First-principles data

Task: estimate the r2SCAN meta-GGA result for BaPdSnSi2 [I4mm, No. 107].
Answer: absorption of a small sphere in water (400 to 700 nm) 15 μm²/μm³ and absorption of a small sphere in water (700 to 1350 nm) 6.7 μm²/μm³

Task: estimate the r2SCAN meta-GGA result for Ti2Ta3Rh [C2/m].
Answer: absorption of a small sphere in water (400 to 700 nm) 14 μm²/μm³ and absorption of a small sphere in water (700 to 1350 nm) 3.7 μm²/μm³

Task: estimate the r2SCAN meta-GGA result for CaIn4Ga2 [Cmmm, No. 65].
Answer: absorption of a small sphere in water (400 to 700 nm) 8.7 μm²/μm³ and absorption of a small sphere in water (700 to 1350 nm) 2.6 μm²/μm³

Q: What does r2SCAN meta-GGA give for La4Pd12P [I4mm, No. 107]?
A: The absorption of a small sphere in water (400 to 700 nm) is 12 μm²/μm³ and the absorption of a small sphere in water (700 to 1350 nm) is 5.6 μm²/μm³.

Task: estimate the r2SCAN meta-GGA result for CaY5Se6 [C2/m].
Answer: absorption of a small sphere in water (400 to 700 nm) 47 μm²/μm³ and absorption of a small sphere in water (700 to 1350 nm) 7.0 μm²/μm³

Task: estimate the r2SCAN meta-GGA result for Sr2Pd3GaSi4 [P-4m2].
Answer: absorption of a small sphere in water (400 to 700 nm) 25 μm²/μm³ and absorption of a small sphere in water (700 to 1350 nm) 5.9 μm²/μm³

Task: estimate the r2SCAN meta-GGA result for Y4GePS2 [P2/m, No. 10].
Answer: absorption of a small sphere in water (400 to 700 nm) 15 μm²/μm³ and absorption of a small sphere in water (700 to 1350 nm) 12 μm²/μm³

Q: What does r2SCAN meta-GGA give for SrNiGe3 [I4mm, No. 107]?
A: The absorption of a small sphere in water (400 to 700 nm) is 13 μm²/μm³ and the absorption of a small sphere in water (700 to 1350 nm) is 5.6 μm²/μm³.